DFT results

| formula | space group | theory | result |
|---|---|---|---|
| trigonal CoGaTe₃ | P3̄m1, #164 | r2SCAN+rVV10 | D_calc 6.76 g/cm^3; energy relative to competing phases 62 meV atom⁻¹; E_coh 3.33 eV/atom; D(E_F) 0.36 per eV per atom |
| tetragonal PrNi₂Si₂ | I4/mmm, #139 | r²SCAN | D_calc 6.59 g/cm^3; energy relative to competing phases -40 meV atom⁻¹; D(E_F) 0.62 per eV per atom |